additional nickel atom in the amorphous TiO$_{2}$ matrix, Fermi level at mid-gap | PBEsol on r2SCAN geometries (remark: not checked against measurements; a learned potential made the glass) | energetically favored charge state: 2 e
AlAs in #216, Si substituting for As at the As core of a 90° Shockley partial, Burgers vector 1/6⟨112⟩, line along ⟨110⟩, glide plane (111), core structure: glide set, with the double-period reconstruction, one defect per 16.1 Å of line | HSE06 on r2SCAN geometries (remark: not checked against measurements) | thermodynamically stable defect charge state at the core, midgap Fermi level: -1 e | ground-state charge of the defect in bulk material away from the dislocation, E$_{F}$ at the middle of the band gap: -1 e | charge transition level ε(0/-1) in the bulk, relative to the VBM: 0.29 eV
ZnSe in #216, In_Zn substitutional defect at a 30° Shockley partial with Se core, Burgers vector 1/6⟨112⟩, line along ⟨110⟩, glide plane (111), lowest core structure found, one defect per 16.0 Å of line | HSE06 on r2SCAN geometries (remark: not checked against measurements) | thermodynamically stable defect charge state at the core, midgap Fermi level: 1 e | ground-state charge of the defect in bulk material away from the dislocation, E$_{F}$ at the middle of the band gap: 1 e
interstitial Y atom in hydrogenated amorphous carbon (a-C:H) containing 36 at.% H, Fermi level at mid-gap | PBEsol on r2SCAN geometries (remark: not checked against measurements; the glass is a bond-switching model; the cell was lower at charge 0, which isn't counted) | energetically favored charge state: 1 e
SiC in P63mc, O on C's site at the C core of the basal 90° Shockley partial, 4H polytype, Burgers vector 1/3⟨1-100⟩, line along ⟨11-20⟩, glide plane (0001), core structure: glide set, with the single-period reconstruction, one defect per 12.3 Å of line | HSE06 on r2SCAN geometries (remark: not checked against measurements) | thermodynamically stable defect charge state at the core, midgap Fermi level: 0.00 e | ground-state charge of the defect in bulk material away from the dislocation, E$_{F}$ at the middle of the band gap: 2 e | charge transition level ε(+2/+1) in the bulk, relative to the VBM: 2.12 eV | charge transition level ε(+1/0) in the bulk, relative to the VBM: 2.33 eV
additional gold atom in the amorphous Al$_{2}$O$_{3}$ matrix, Fermi level at mid-gap | DD-PBE0 on r2SCAN geometries (remark: not checked against measurements; a learned potential made the glass) | energetically favored charge state: 1 e
additional iron atom in the amorphous HfO$_{2}$ matrix, Fermi level at mid-gap | HSE06 on r2SCAN geometries (remark: not checked against measurements; a learned potential made the glass) | energetically favored charge state: 2 e
Si in #227, Re substituting for Si at an undissociated screw dislocation, Burgers vector 1/2⟨110⟩, line along ⟨110⟩, core structure: glide set, reconstructed with a double period, one defect per 15.4 Å of line | HSE06 on r2SCAN geometries (remark: not checked against measurements) | thermodynamically stable defect charge state at the core, midgap Fermi level: -1 e | ground-state charge of the defect in bulk material away from the dislocation, E$_{F}$ at the middle of the band gap: -1 e | core-site defect level (0/-1) above bulk E$_{v}$: 0.45 eV | charge transition level ε(0/-1) in the bulk, relative to the VBM: 0.48 eV